Calculated properties

HSE06 on r²SCAN geometries gives an O atom (bonded to 4 In at 2.12 to 2.38 Å) in amorphous InGaZnO4 of low density (4.75 g/cm³) (defect-free, quenched sample 2) (remark: such values missed their lab check; a learned potential made the glass) a NQCC C_Q for ¹⁷O of 2.64 MHz.